Computed values

formula & case & method & remark & result \\
\hline
clean (10$\bar{1}$0)-oriented GaN surface & O atom (in C5HF6O2; bonded to C, and to Ga of the surface; O-C 1.38 Å, O-surface Ga 1.89 Å) of reacted hexafluoroacetylacetone (enol) (split into C5HF6O2 (on Ga and N) and H (on N)), surface concentration Γ = 1.01 nm⁻² & r²SCAN+rVV10 & other products may be lower & z coordinate relative to the highest non-hydrogen atom of the slab without adsorbate 1.5 Å \\
thermal ALD, film: Mo$_5$Si$_3$, starting surface: Mo$_5$Si$_3$(110), Si-terminated, pulse sequence: MoCl$_5$, SiH$_3$N(CH$_3$)$_2$ & doses: 10 Pa for 2 s then 100 Pa for 10 s, with 5 s purges & a mean-field microkinetic model on optB88-vdW//rev-vdW-DF2 (worse than guessing on published processes) & this model missed its lab check; some by-products' volatility is assumed; saturation is unsure, as dense layers rebuild the surface; no growth of Mo5Si3, with solid C favoured; that may be false, as this functional puts deposition too far uphill & net GPC (Mo, 200 °C) 0.00 atoms/nm²; net GPC (Si, 200 °C) -0.0052 atoms/nm² \\